Calculated properties

Formula & Method & Energy relative to the starting structure [eV] \\
\hline
Si: silicon with 1 C and 2 H added, structure fe4f3f & PBEsol & -0.38 \\